{"formula": "T-phase (P42/nmc) HfO2 (101) film with 6 layers of metal ions and vacuum on both sides", "case": "indexed on a 3.6 × 3.6 × 5.2 Å cell, bare, doped with 1 Ti for Hf per 45 Å² cell, dopants in the second cation layer", "xc": "LDA on r2SCAN+rVV10 geometries", "remark": "not checked against measurements; the doped film is only metastable", "energy of solution of rutile TiO2 with formation of monoclinic HfO2 [eV per Ti]": 0.100, "change in the vacuum level difference across the slab relative to the undoped slab (surface closer to the dopants minus surface farther away) [eV]": -0.01}